Simulation summary

AK13 predicts that In2Al3As4Bi (space group I-4m2, #119) has a computed band gap E_g of 1.19 eV.